Simulation summary

Within SevenNet-l3i5 (machine-learned potential), wurtzite CdTe (space group P63mc) (+3% biaxial strain in the (11-20) plane) is found to have an energy relative to the unstrained cell of 10.35 meV/atom and a mean in-plane stress, positive in tension of 1.512 GPa.
Within DFT-r2SCAN, tetragonal MoPt3Al2 intermetallic (space group P4/mmm) is found to have a formation energy of -0.75 eV/atom.
rhombohedral Al2As3In3P2 (space group R3m) was studied in PET-OMat-S+D3(BJ) (machine-learned potential), where its volume equals 25.0 Å³/atom.
Within DFT-PBEsol, Ba2SrY (space group Pmmm) is found to have a bulk modulus of 15 GPa.